Calculations on Fe2NiRhSbAs7 (P1) with DFT (r2SCAN) yield a shear modulus of 86 GPa and a Young's modulus of 209 GPa.